At the HISS level, the Al1 Pd3(101) surface (No. 140) (film 4.4 angstroms in thickness) shows a DOS within ~0.2 eV of E_F of 0.287 states/eV per atom.
According to HSE, the La4 Sr1(101) surface (No. 139) (film 11.0 angstroms in thickness) (remark: doubtful) has a DOS within ~0.2 eV of E_F of 1.456 states/eV per atom.
At the r²SCAN level, the As1 Hf1 Mo1(10-10) surface (No. 189) (film 12.2 angstroms in thickness) shows a DOS within ~0.2 eV of E_F of 0.540 states/eV per atom.
At the GGA-PBEsol level, the In1 Ti5(010) surface (No. 38) (film 8.8 angstroms in thickness) shows a DOS within ~0.2 eV of E_F of 1.452 states/eV per atom.
According to r²SCAN, the (001) surface of Cu2RhSe4 (P2/m) (11.4 Å film) has a DOS within ~0.2 eV of E_F of 0.396 states/eV per atom.
At the r²SCAN+D3(BJ) level, Ta2Te2Se (C2/m) shows a DOS within ~0.2 eV of E_F of 0.350 states/eV per atom.
According to GGA-PBEsol, the C4 Mo1 Ta1 Zr2(11-20) surface (No. 160) (film 4.8 angstroms in thickness) has a DOS within ~0.2 eV of E_F of 0.493 states/eV per atom.
According to HISS, a (100)-oriented film of Ni3 Ru4 (approx. thickness: 8 Å, orientation: {221} (parent cubic basis), substitution: Rh for outermost Ru) has a DOS within ~0.2 eV of E_F of 0.769 states/eV per atom.
At the HSE06+D3(BJ) level, Ge1 Se1 Te1 (No. 156) shows a DOS within ~0.2 eV of E_F of 0.390 states/eV per atom and an avg. Fermi velocity v_F of 6.860 10⁵ m/s.
According to GGA-PBEsol, Bi2 Ga1 In1 (No. 12) has a DOS within ~0.2 eV of E_F of 0.462 states/eV per atom.
According to HSEsol, the (10-10) surface of Mn6Ge2P (P-62m) (16.4 Å film) has a DOS within ~0.2 eV of E_F of 0.427 states/eV per atom, a degree of spin polarisation around E_F of -23.06 % and a largest on-site spin moment of 4.008 μ_B.
At the r²SCAN level, the Cu6 Pt1(11-20) surface (No. 148) (film 10.2 angstroms in thickness) shows a DOS within ~0.2 eV of E_F of 0.352 states/eV per atom.
According to SOGGA, Ga1 In1 Ni4 Zr2 (No. 164) has a DOS within ~0.2 eV of E_F of 0.660 states/eV per atom.
According to r²SCAN+SOC, the Ge1 Pt2 Y1(10-10) surface (No. 194) (film 15.0 angstroms in thickness) (remark: doubtful) has a DOS within ~0.2 eV of E_F of 0.379 states/eV per atom.
According to rVV10, NbF4 (I4/mmm) (remark: doubtful: the average over energy may be far from the value at the Fermi level itself, and can even change the other way) has a DOS within ~0.2 eV of E_F of 0.662 states/eV per atom.
At the optPBE-vdW level, the Cu1 Te2 Zr6(10-10) surface (No. 189) (film 13.1 angstroms in thickness) shows a DOS within ~0.2 eV of E_F of 1.214 states/eV per atom.
At the PBEsol+D3(BJ) level, a (10-10) film of SrMgAg2Ga2 (about 12 Å thick) (remark: doubtful) shows a DOS within ~0.2 eV of E_F of 0.533 states/eV per atom.
According to HISS, the C3 Ta3 W1(11-20) surface (No. 160) (film 7.7 angstroms in thickness) has a DOS within ~0.2 eV of E_F of 0.314 states/eV per atom.
According to r²SCAN, the Ca1 P1 Ru1(100) surface (No. 129) (film 12.1 angstroms in thickness) has a DOS within ~0.2 eV of E_F of 0.618 states/eV per atom.
According to r²SCAN+rVV10, Co2 Ni1 Si5 V1 (No. 156) has a DOS within ~0.2 eV of E_F of 0.227 states/eV per atom.
At the r²SCAN+D3(BJ) level, the As1 Sb3 Sc6 Se2(010) surface (No. 12) (film 11.8 angstroms in thickness) shows a DOS within ~0.2 eV of E_F of 0.491 states/eV per atom.
At the r²SCAN+rVV10 level, the (111) surface of L12 AgCu3 (Pm-3m) (8.6 Å film) shows a DOS within ~0.2 eV of E_F of 0.253 states/eV per atom.
At the GGA-PBEsol level, the Hf1 N1 Ti2(100) surface (No. 65) (film 6.8 angstroms in thickness) shows a DOS within ~0.2 eV of E_F of 1.114 states/eV per atom.
At the GGA-PBEsol level, the Ge2 Ni2 Sm1(100) surface (No. 139) (film 8.1 angstroms in thickness) shows a DOS within ~0.2 eV of E_F of 2.246 states/eV per atom and a degree of spin polarisation around E_F of 76.57 %.